First-principles data

rVV10 gives BiSnAu (R3̄m) a lowest Γ-point phonon frequency excluding acoustic modes (imaginary reported as negative) of 33.07 cm-1.
MACE-MPA-0 (machine-learned potential) gives LaWO4 (Cmmm) a lowest Γ-point phonon frequency excluding acoustic modes (imaginary reported as negative) of 36.91 cm-1.
HSE gives RhZrLiGe (F4̄3m) a lowest Γ-point phonon frequency excluding acoustic modes (imaginary reported as negative) of 181.6 cm-1.
EAM (force field) predicts that WPt4Ag3 (I4/mmm) has a lowest Γ-point phonon frequency excluding acoustic modes (imaginary reported as negative) of 66.82 cm-1.
GGA-PBEsol predicts that Ca₃PClBr₂ (P4/mmm) has a lowest Γ-point phonon frequency excluding acoustic modes (imaginary reported as negative) of 32.10 cm-1.
GGA-PBEsol predicts that VZnPO₆ (Cm) has a lowest Γ-point phonon frequency excluding acoustic modes (imaginary reported as negative) of -236.8 cm-1, a mean clamped-ion dielectric constant of 3.993 and a n_avg (long-wavelength limit, mean over directions) of 1.998.
When unstrained Sb2O3 (orthorhombic, Pccn) is measured, the refractive index is 2.35 (at 589 nm). GGA-PBEsol gives β-Sb₂O₃ (under uniaxial strain of -2.25% in the [001] direction) a lowest Γ-point phonon frequency excluding acoustic modes (imaginary reported as negative) of 32.55 cm-1, a mean clamped-ion dielectric constant of 5.771 and a n_avg (long-wavelength limit, mean over directions) of 2.402.
PET-OMat-S (machine-learned potential) gives PdOsHf₂P₂ (P4̄m2) a lowest Γ-point phonon frequency excluding acoustic modes (imaginary reported as negative) of 88.09 cm-1.
rigid-ion Morse (force field) predicts that Sc₂Ca₃O₆ (I4/mmm) has a lowest Γ-point phonon frequency excluding acoustic modes (imaginary reported as negative) of -126.6 cm-1.
PET-OMAD-S (machine-learned potential) gives MoTiCN (P4/mmm) a lowest Γ-point phonon frequency excluding acoustic modes (imaginary reported as negative) of 122.7 cm-1.
rev-vdW-DF2 gives GaBiSe2Te (P3m1) a lowest Γ-point phonon frequency excluding acoustic modes (imaginary reported as negative) of 24.63 cm-1.
MACE-MPA-0 (machine-learned potential) predicts that AlCu₃Nb₂ (P6₃/mmc) has a lowest Γ-point phonon frequency excluding acoustic modes (imaginary reported as negative) of 76.32 cm-1.
HSE06+D3(BJ) gives C₄H₈N₂OS (P2₁/c) (at 4 GPa) a lowest Γ-point phonon frequency excluding acoustic modes (imaginary reported as negative) of 67.57 cm-1.
HSE predicts that Ni₃Ta₄ (P6/mmm) has a lowest Γ-point phonon frequency excluding acoustic modes (imaginary reported as negative) of 95.81 cm-1.
MACE-MPA-0 (machine-learned potential) predicts that ScLiIn2 (P4/mmm) (remark: doubtful: it relaxed to a cell whose proportions differ from the given one's by over 8%) has a lowest Γ-point phonon frequency excluding acoustic modes (imaginary reported as negative) of 43.45 cm-1.
PET-OMat-S (machine-learned potential) gives Ga4In3N7 (R3m) a lowest Γ-point phonon frequency excluding acoustic modes (imaginary reported as negative) of -74.21 cm-1.
PET-OMat-S (machine-learned potential) predicts that VFeCo₄S₈ (R3m) has a lowest Γ-point phonon frequency excluding acoustic modes (imaginary reported as negative) of 158.3 cm-1.
SevenNet-0 (machine-learned potential) gives Ni₄FeMn₃ (I4/mmm) (remark: doubtful: it relaxed to a cell whose proportions differ from the given one's by over 8%) a lowest Γ-point phonon frequency excluding acoustic modes (imaginary reported as negative) of 70.86 cm-1.
r²SCAN gives B₃AlAs₄ (Amm2) a lowest Γ-point phonon frequency excluding acoustic modes (imaginary reported as negative) of 90.07 cm-1.
Stillinger-Weber (force field) gives ordered ZnS₀.₄Se₀.₂Te₀.₄ (Cm) a lowest Γ-point phonon frequency excluding acoustic modes (imaginary reported as negative) of 79.18 cm-1.
GGA-PBEsol predicts that VPO₅ (P4₂/mbc) (+2% axial strain along [001] at fixed cross-section) has a lowest Γ-point phonon frequency excluding acoustic modes (imaginary reported as negative) of 37.59 cm-1, a mean clamped-ion dielectric constant of 4.075, a n_avg (long-wavelength limit, mean over directions) of 2.019 and a birefringence Δn (ne − no) of 0.192.
SevenNet-0 (machine-learned potential) predicts that Ir₆VTi (P6̄m2) has a lowest Γ-point phonon frequency excluding acoustic modes (imaginary reported as negative) of 41.13 cm-1.
MACE-MPA-0 (machine-learned potential) predicts that AuRhZr (I4mm) has a lowest Γ-point phonon frequency excluding acoustic modes (imaginary reported as negative) of 95.88 cm-1.
PET-OMAD-S (machine-learned potential) gives BiLu₅S₄ (Immm) a lowest Γ-point phonon frequency excluding acoustic modes (imaginary reported as negative) of -45.54 cm-1.